DFT results

Calculations on orthorhombic ordered Mg<sub>0.5</sub>Zn<sub>0.5</sub>Ge<sub>2</sub>O<sub>5</sub> [Amm2] with PBE yield a mean electron effective mass of 0.25 m_e. With LDA, we obtain for monoclinic Sn<sub>3</sub>Ge<sub>3</sub>Se<sub>2</sub>STe<sub>3</sub> [Cm] (remark: doubtful: the gap is so narrow that the bands may be inverted) a mean electron effective mass of 0.13 m_e. Calculations on monoclinic LaScTaNbO<sub>8</sub> [Cm] with r²SCAN yield a mean electron effective mass of 1.77 m_e. Calculations on CsRb3H4 [Pm-3m] with r²SCAN yield a mean electron effective mass of 0.49 m_e. Calculations on Tl2BiAsCl8 [#71] with PBEsol yield a mean electron effective mass of 0.44 m_e. With mBJ, we obtain for trigonal Pb<sub>3</sub>HfZrTiO<sub>9</sub> [P3m1] a mean electron effective mass of 1.98 m_e. Calculations on an ultrathin sheet of orthorhombic ordered WS<sub>1.5</sub>Te<sub>0.5</sub> [Pmc2<sub>1</sub>] (2-layer) with vdW-DF-C09 yield a mean electron effective mass of 0.44 m_e. With vdW-DF-cx, we obtain for tetragonal LaY<sub>7</sub>O<sub>8</sub>H<sub>8</sub> [P4mm] a mean electron effective mass of 0.57 m_e. With r²SCAN, we obtain for trigonal copper(I) iodide [P3m1] a mean electron effective mass of 0.24 m_e. When CuI (F-43m) is measured, the electron mass is 0.33 m_e (from emission band temperature shift, exciton-electron collision emission). With LDA, we obtain for an ultrathin sheet of monoclinic BiSb<sub>3</sub>S<sub>3</sub>Te<sub>3</sub> [Cm] (2-layer) (remark: doubtful: the gap is so narrow that the bands may be inverted) a mean electron effective mass of 0.12 m_e. Calculations on monoclinic Li<sub>3</sub>Al<sub>2</sub>GaO<sub>6</sub> [C2/m] with PBE yield a mean electron effective mass of 0.50 m_e. With PBE, we obtain for rhombohedral ordered Na<sub>0.5</sub>Li<sub>0.5</sub>Ta<sub>0.5</sub>Nb<sub>0.5</sub>O<sub>3</sub> [R3] a mean electron effective mass of 1.40 m_e. Calculations on monoclinic ordered Ga<sub>0.5</sub>Al<sub>0.5</sub>Sb<sub>0.5</sub>As<sub>0.5</sub> [Cm] with PBE (remark: doubtful) yield a mean electron effective mass of 0.04 m_e. With PBE, we obtain for orthorhombic ordered Zr<sub>0.25</sub>Hf<sub>0.5</sub>Ti<sub>0.25</sub>O<sub>2</sub> [C222] a mean electron effective mass of 0.95 m_e. With PBEsol, we obtain for trigonal BeZn<sub>2</sub>S<sub>3</sub> [P3m1] a mean electron effective mass of 0.22 m_e. With PBE, we obtain for orthorhombic ordered Hf<sub>0.5</sub>Ti<sub>0.5</sub>SiO<sub>4</sub> [Imm2] a mean electron effective mass of 2.02 m_e.